According to r2SCAN molecular dynamics, the recoil ejection of GeH2 from the surface of hydrogen-terminated Si0.5Ge0.5 (100)-(2×1) with singly capped dimer atoms, modified by adding 3.3 × 10¹⁴ cm⁻² of HCl (GeH2 with 2 Ge-Ge bonds to the surface given 5.147 eV of translational energy straight out along the normal, its Ge starting 3.37 Å under the highest atom, single run in a 1.22 nm² cell at 0 K) has a greatest force pulling the GeH2 back of 3.28 eV/Å, a rise of the GeH2 at the greatest force of 0.910 Å, an angle of its flight from the normal (as the GeH2 comes clear) of 14 degrees, a kinetic energy of its lateral motion (as the GeH2 comes clear) of 0.02 eV, a kinetic energy of its rotation and vibration (as the GeH2 comes clear) of 0.07 eV and a kinetic energy of the slab (as the GeH2 comes clear) of 1.04 eV.